Simulation summary

Q: What does r2SCAN give for the (001) surface of Sc2Mo2C3 (space group C2/m) (15.5 Å film)?
A: The near-Fermi-level density of states (DOS, window half-width ≈ 0.2 eV) is 0.512 states/eV per atom.

Task: estimate the PBEsol result for the (0001) face of trigonal Rh7Pt2 intermetallic (space group P-31m) (t_film = 6.6 Å).
Answer: near-Fermi-level density of states (DOS, window half-width ≈ 0.2 eV) 1.839 states/eV per atom

Q: What does BEEF-vdW give for the (10-10) face of hexagonal ScNiSn intermetallic (space group P-62m) (t_film = 6.2 Å)?
A: The near-Fermi-level density of states (DOS, window half-width ≈ 0.2 eV) is 0.739 states/eV per atom.

Q: What does HSE06 give for In3Se2 (space group R-3m)?
A: The near-Fermi-level density of states (DOS, window half-width ≈ 0.2 eV) is 0.201 states/eV per atom.

Task: estimate the HSE06 result for the (110) face of tetragonal NbMoN (niobium molybdenum nitride) (space group P4/nmm) (t_film = 8.7 Å).
Answer: near-Fermi-level density of states (DOS, window half-width ≈ 0.2 eV) 0.331 states/eV per atom

Task: estimate the r2SCAN result for monoclinic TiBi4 intermetallic (space group C2/c).
Answer: near-Fermi-level density of states (DOS, window half-width ≈ 0.2 eV) 0.606 states/eV per atom

Q: What does HISS give for the (010) monoclinic Se5 Si1 Y5 surface (space group C2/m) (t_film = 8.5 Å)?
A: The near-Fermi-level density of states (DOS, window half-width ≈ 0.2 eV) is 0.301 states/eV per atom.

Task: estimate the HSE06 result for Zr3Se2 (space group I4/mmm).
Answer: near-Fermi-level density of states (DOS, window half-width ≈ 0.2 eV) 0.259 states/eV per atom

Q: What does PBEsol give for the (110) face of tetragonal Pt5NiCu4 intermetallic (space group P4/mmm) (t_film = 5.8 Å) (remark: doubtful)?
A: The near-Fermi-level density of states (DOS, window half-width ≈ 0.2 eV) is 1.225 states/eV per atom.

Q: What does PBEsol give for cubic VRuIrGa intermetallic (space group F-43m)?
A: The near-Fermi-level density of states (DOS, window half-width ≈ 0.2 eV) is 0.997 states/eV per atom, the Fermi-surface average of vF is 1.601 10⁵ m/s, the spin polarization near the Fermi level is 77.04 %, the G_Hill is 77.69 GPa, the E_VRH is 212.2 GPa and the elastic stiffness coefficient c11 is 323.4 GPa.

Q: What does r2SCAN give for tetragonal Ba2 S2 Se2 Ta1 (space group I4/mmm)?
A: The near-Fermi-level density of states (DOS, window half-width ≈ 0.2 eV) is 0.490 states/eV per atom.

Q: What does r2SCAN+D3(BJ) give for a sheet of orthorhombic TaMoS4 (tantalum molybdenum sulfide) (space group Pmma) (layer count 3)?
A: The near-Fermi-level density of states (DOS, window half-width ≈ 0.2 eV) is 0.412 states/eV per atom.

Task: estimate the r2SCAN result for the (100) surface of MgVGe (space group P4/nmm) (7.6 Å film).
Answer: near-Fermi-level density of states (DOS, window half-width ≈ 0.2 eV) 0.481 states/eV per atom

Task: estimate the r2SCAN result for the (110) face of tetragonal Rh5CoAl4 intermetallic (space group P4/mmm) (t_film = 4.2 Å).
Answer: near-Fermi-level density of states (DOS, window half-width ≈ 0.2 eV) 0.570 states/eV per atom, spin polarization near the Fermi level -20.25 % and maximum spin magnetic moment on a single atom 2.248 Bohr magnetons

Q: What does LDA give for the (100) face of orthorhombic Ag3Sn intermetallic (space group Imm2) (t_film = 6.3 Å)?
A: The near-Fermi-level density of states (DOS, window half-width ≈ 0.2 eV) is 0.290 states/eV per atom.

Task: estimate the r2SCAN result for the (110) face of tetragonal RhCo intermetallic (space group I41/amd) (t_film = 10.2 Å).
Answer: near-Fermi-level density of states (DOS, window half-width ≈ 0.2 eV) 0.844 states/eV per atom, spin polarization near the Fermi level -57.72 % and maximum spin magnetic moment on a single atom 2.249 Bohr magnetons